Computed values

With HSE06 hybrid DFT, we obtain for Ge3Si3Y2 (Amm2) (1 + 1 superlattice) a computed bandgap energy of 0.00 eV. With DFT (PBEsol), we obtain for Ag2HgPd4Zn (Pmmm) (3 + 3 superlattice) a near-Fermi-level density of states (DOS, window half-width ≈ 0.4 eV) of 0.257 states/eV per atom. With AFQMC, we obtain for 3C-CGe a bulk modulus B of 193 GPa. With DFT (PBEsol), we obtain for Co2Fe3Mn3 (Pmm2) (1 + 1 superlattice) an average bond length from Fe to its 12 closest atoms of 2.413 Å. Calculations on BaLa2Fe (R3m) with r2SCAN meta-GGA yield a D_calc of 5.404 g/cm³, a mean nearest-neighbor separation of 3.098 Å, a lattice parameter a of 4.157 Å, a c of 29.01 Å and an average bond length from Fe to its 6 closest atoms of 2.768 Å. Calculations on In2SSe (P4/nmm) (2 + 2 superlattice) with HSE12s yield a near-Fermi-level density of states (DOS, window half-width ≈ 0.4 eV) of 0.385 states/eV per atom. With HISS, we obtain for BiMnNi6 (R-3m) (2 + 2 superlattice) a near-Fermi-level density of states (DOS, window half-width ≈ 0.4 eV) of 0.150 states/eV per atom, a spin polarization near the Fermi level of 31.75 % and a maximum local spin moment of 4.083 μB. With DFT (PBEsol), we obtain for cubic BaO3Pb (Pm-3m) a near-Fermi-level density of states (DOS, window half-width ≈ 0.4 eV) of 0.468 states/eV per atom. With MS-PBEl, we obtain for BaCu6Si2Sr (P-4m2) (1 + 1 superlattice) a near-Fermi-level density of states (DOS, window half-width ≈ 0.4 eV) of 0.413 states/eV per atom. With DFT (PBEsol), we obtain for Ca2CdP2Zn (Cm) (1 + 1 superlattice) an effective mass of electrons of 0.37 mₑ. Calculations on BaPtRuGe2 (I-4m2) with r2SCAN meta-GGA yield a volume per atom of 21.6 A^3/atom. Calculations on AuCuHgLa (C2/m) (2 + 2 superlattice) with DFT (PBEsol) yield a near-Fermi-level density of states (DOS, window half-width ≈ 0.4 eV) of 0.561 states/eV per atom.